Calculated properties

Within r²SCAN, Cu_Ag in 2H-Ag (site fraction 1/36) is found to have an electronic DOS in a window of about ±0.4 eV centered on the Fermi energy of 0.266 states/eV per atom. Within PBEsol, Ni_Mn (site 1 of 2) in Ti3Mn2 [P4/mmm] (site fraction 1/16) is found to have an electronic DOS in a window of about ±0.4 eV centered on the Fermi energy of 1.199 states/eV per atom, a spin polarisation in the vicinity of the Fermi level of -14.55 %, a total magnetization of the cell of 4.042 μ_B and a highest spin moment of any atom of 0.716 μ_B. Within HSE06, a neutral Ti vacancy (site 1 of 2) in Ti2GaGe3 [Amm2] (54-atom cell) is found to have an electronic DOS in a window of about ±0.4 eV centered on the Fermi energy of 0.304 states/eV per atom. Co_Sn in ζ′-Au5Sn (site fraction 1/4) was studied in HSE06 (remark: doubtful), where its electronic DOS in a window of about ±0.4 eV centered on the Fermi energy equals 0.286 states/eV per atom. Within PBEsol, Ti_Ta (q = 0) in Ti2Ta3Ge3 [P63/mcm] (32-atom supercell) (remark: doubtful: the cells may differ in a second way, such as a distortion that only some of them made, so their differences needn't come from the stated change) is found to have an electronic DOS in a window of about ±0.4 eV centered on the Fermi energy of 0.707 states/eV per atom. Ge_Fe in Co2FeSi [Fm-3m] (site fraction 1/8) was studied in HISS, where its electronic DOS in a window of about ±0.4 eV centered on the Fermi energy equals 0.105 states/eV per atom, its spin polarisation in the vicinity of the Fermi level equals 99.71 %, its total magnetization of the cell equals 44 μ_B and its highest spin moment of any atom equals 3.375 μ_B. As substituting for Co in Co2HfSi2 [I4/mmm] (1 in 10) was studied in r²SCAN+rVV10, where its electronic DOS in a window of about ±0.4 eV centered on the Fermi energy equals 0.509 states/eV per atom. Within MVS, W_Mo in V2MoAl [P42/mmc] (with 25% tungsten) is found to have an electronic DOS in a window of about ±0.4 eV centered on the Fermi energy of 1.078 states/eV per atom. Rh_P (q = 0) (9-fold site) in TaRhP [P31m] (27-atom supercell) was studied in PBEsol (remark: doubtful: the average over energy may be far from the value at the Fermi level itself, and can even change the other way), where its electronic DOS in a window of about ±0.4 eV centered on the Fermi energy equals 0.483 states/eV per atom. Within LDA, Ni2SbTe3 [P-3m1] is found to have an electronic DOS in a window of about ±0.4 eV centered on the Fermi energy of 0.531 states/eV per atom. Within LAK, Fe7InCN [F-43m] is found to have an electronic DOS in a window of about ±0.4 eV centered on the Fermi energy of 0.591 states/eV per atom, a spin polarisation in the vicinity of the Fermi level of -67.61 %, a highest spin moment of any atom of 3.193 μ_B and an energy of mixing ΔE_mix (reference states: Fe7InN2 and Fe7InC2, both in space group Fm-3m) of -15.94 meV/atom. Within HSE06, Mg4Y5Zn [P4/mmm] is found to have an electronic DOS in a window of about ±0.4 eV centered on the Fermi energy of 0.803 states/eV per atom, a Voigt–Reuss–Hill shear modulus of 28.97 GPa, a modulus of elasticity (Hill average) of 71.85 GPa, a C11 of 69.34 GPa, a C12 of 32.90 GPa and a C13 of 38.01 GPa. D88 Zr5Si3 was studied in HSE12, where its electronic DOS in a window of about ±0.4 eV centered on the Fermi energy equals 0.331 states/eV per atom. SrCoTeO5 [C2/c] was studied in PBEsol, where its electronic DOS in a window of about ±0.4 eV centered on the Fermi energy equals 0.284 states/eV per atom, its spin polarisation in the vicinity of the Fermi level equals -95.19 % and its highest spin moment of any atom equals 2.394 μ_B. Within vdW-DF-cx, Hf substituting for Sc in ScIn [P4/mmm] (1 in 16) is found to have an electronic DOS in a window of about ±0.4 eV centered on the Fermi energy of 0.879 states/eV per atom. Within optPBE-vdW, TiV2Ta3Ge3 [Amm2] is found to have an electronic DOS in a window of about ±0.4 eV centered on the Fermi energy of 0.823 states/eV per atom, a spin polarisation in the vicinity of the Fermi level of 13.09 %, a highest spin moment of any atom of 0.907 μ_B and an energy of mixing ΔE_mix (reference states: TiTaGe and VTaGe, both in space group P-62m) of 17.65 meV/atom. Sc4SnBiN2 [P-6m2] was studied in r²SCAN+D3(BJ), where its electronic DOS in a window of about ±0.4 eV centered on the Fermi energy equals 0.428 states/eV per atom. Within r²SCAN+SOC, Ta_Ti (q = 0) in Ta3WTi2C6 [P-1] (24-atom supercell) is found to have an electronic DOS in a window of about ±0.4 eV centered on the Fermi energy of 0.292 states/eV per atom. Ar_i (q = 0) in LaCoZn [P31m] (27-atom supercell) was studied in r²SCAN, where its electronic DOS in a window of about ±0.4 eV centered on the Fermi energy equals 0.677 states/eV per atom. K3NiO2 [P42/mnm] was studied in PBEsol, where its electronic DOS in a window of about ±0.4 eV centered on the Fermi energy equals 0.470 states/eV per atom, its spin polarisation in the vicinity of the Fermi level equals -98.34 % and its highest spin moment of any atom equals 0.748 μ_B. TiNbGe [P-62m] was studied in r²SCAN, where its electronic DOS in a window of about ±0.4 eV centered on the Fermi energy equals 0.734 states/eV per atom. V_S (q = 0) in Zr4InC2S [P-6m2] (32-atom supercell) was studied in r²SCAN, where its electronic DOS in a window of about ±0.4 eV centered on the Fermi energy equals 0.282 states/eV per atom. Pb_Ni in B2 NiMn (site fraction 1/16) was studied in PBEsol, where its electronic DOS in a window of about ±0.4 eV centered on the Fermi energy equals 0.831 states/eV per atom, its spin polarisation in the vicinity of the Fermi level equals -44.12 % and its highest spin moment of any atom equals 3.421 μ_B. Within MS1, C_B in CrB-type NiB (with 25% carbon) is found to have an electronic DOS in a window of about ±0.4 eV centered on the Fermi energy of 0.376 states/eV per atom. As_Sn (10-fold site) in Pd2AgSn4 [R-3m] (site fraction 1/16) was studied in HSE06, where its electronic DOS in a window of about ±0.4 eV centered on the Fermi energy equals 0.327 states/eV per atom. Cu_Zn in Ta2FeIr2NiZn2 [P-4m2] (site fraction 1/8) was studied in r²SCAN, where its electronic DOS in a window of about ±0.4 eV centered on the Fermi energy equals 0.445 states/eV per atom. Within PBEsol+D3(BJ), Ag2GaS3 [Cc] is found to have an electronic DOS in a window of about ±0.4 eV centered on the Fermi energy of 0.518 states/eV per atom. Within HSE06, Sc4CN [P2/m] is found to have an electronic DOS in a window of about ±0.4 eV centered on the Fermi energy of 0.544 states/eV per atom. La8Sn5P [I-4] was studied in HSE06, where its electronic DOS in a window of about ±0.4 eV centered on the Fermi energy equals 0.553 states/eV per atom. NpAl4 [C2/c] was studied in BEEF-vdW (remark: not the ground state), where its electronic DOS in a window of about ±0.4 eV centered on the Fermi energy equals 1.191 states/eV per atom, its spin polarisation in the vicinity of the Fermi level equals 63.78 % and its highest spin moment of any atom equals 3.756 μ_B. A neutral O vacancy (site 2 of 3) in La4Sb3O4 [C2] (33-atom cell) was studied in HSE06, where its electronic DOS in a window of about ±0.4 eV centered on the Fermi energy equals 0.184 states/eV per atom. Sc3NiC4 [Immm] was studied in rev-vdW-DF2, where its electronic DOS in a window of about ±0.4 eV centered on the Fermi energy equals 0.328 states/eV per atom.